Computed values

## Al-terminated Ni2Al3(10-11) with an adlayer of CO, surface cell area 1.21 nm²
r2SCAN+rVV10//rev-vdW-DF2 results
remark: not checked against measurements; the surface itself rearranges; a forced packing, past saturation
E_ads per adsorbate at 14.1 nm⁻² (average, negative = bound): -0.63 eV